First-principles data

polar o-HfO2 co-doped on the cation sublattice with Ca (3.12%) and Ta (6.25%), stress-free, single Hf29Ta2CaO64 special quasirandom structure, collective polarization reversal through the Pbcm intermediate with oxygen crossing the cation planes
functional: HSE06 on r2SCAN+rVV10 geometries
theoretical E_gap (at the transition state): 5.32 eV

Ru/Au(111) (single adatom, 3% biaxial tensile strain)
functional: transition-state theory on r2SCAN+rVV10
remark: not checked against measurements; the adatom is metastable, as it's lower once it enters or rearranges the surface; probably depends on the cell's size; the prefactor is assumed, and may be tenfold off
k_ex per path, adatom ↔ surface atom (T = 25 °C): 810000 s⁻¹
k_ex per path, adatom ↔ surface atom (T = 100 °C): 1.7e+07 s⁻¹
k_ex per path, adatom ↔ surface atom (T = 250 °C): 5.2e+08 s⁻¹
k_ex per path, adatom ↔ surface atom (T = 400 °C): 3.5e+09 s⁻¹

fluorinated monoclinic HfO2(-111), with 18.3 F per nm², C atom (bonded to 2 H, O and C; C-O 1.46 Å, C-C 1.50 Å) of intact adsorbed Si(OEt)4, coverage 0.76 per nm²
functional: r2SCAN+rVV10
remark: the surface is metastable, as it has a lower form; a bond of the surface opens
d(C–H): 1.09 Å
height relative to the topmost heavy atom of the surface before adsorption: 2.0 Å

the product complex of the gas-phase abstraction RhH(PF3)4 + CH3 → Rh(PF3)4 + CH4, doublet
functional: PBE0-D3(BJ)//ωB97X-D3(BJ)
remark: not checked against measurements
relative enthalpy at 298 K (vs. separated reactants): -124.6 kJ mol⁻¹

Al2O3/4H-SiC(0001) stack, O atom (bonded to 1 Si at 1.72 Å and 2 Al at 1.87 to 1.96 Å; 2.3 Å from the defect's centre; 0.9 Å into the amorphous Al2O3 from the interface at the Si face (0001) of 4H-SiC) at an O vacancy (charge 0; 2.9 Å into the amorphous Al2O3 from the interface at the Si face (0001) of 4H-SiC) in a stack
functional: HSE06 ΔSCF
remark: atoms' shifts narrowly missed their lab check; one small model of the interface
oxygen 1s binding energy minus its average over the interior of the amorphous Al2O3 lacking the defect: -0.07 eV

(001)-oriented polar orthorhombic HfO2 (space group Pca2_1) between short-circuited (110)-oriented molybdenum electrodes, 8-cation-layer film, bcc Mo coherently strained to the film, atomically sharp interfaces, monodomain, polarization referenced to cubic fluorite, top interface: −1/2 O and +1/2 N per outermost cation, polarization toward the top interface
functional: r2SCAN+rVV10
remark: not checked against measurements
out-of-plane electric field in the film (negative when opposite to the polarization): -1.7 MV/cm

reaction Rh(MeCp)(chd)* → Rh(MeCp)* + chd* on Rh(211) precovered with 7.3 CO per nm², 1.78 nm² cell, chd: 1,3-cyclohexadiene
functional: harmonic transition-state theory on RPBE//rev-vdW-DF2
remark: the saddle has no imaginary mode on a rigid slab; the layer rearranges into a higher form than its reference, and a lower one may exist; the saddle is mainly another motion than the bond's breaking; may be too fast, as any rise to the separated fragments isn't counted
log10 γ (reaction probability per gas-phase collision with the surface, no blocking by the layer, 300 °C): -38.7

the aqueous cleavage of the Si-O bond of Si(OH)F2-OH by F⁻, 3 further explicit waters, etchant at 1 mol/L, associative path
functional: r2SCAN-D4/SMD//B3LYP-D4
remark: this method missed its lab check; the change with temperature is unreliable
log10 of the Eyring rate constant per bond (s⁻¹) at 80 °C and 1 M etchant: 2.8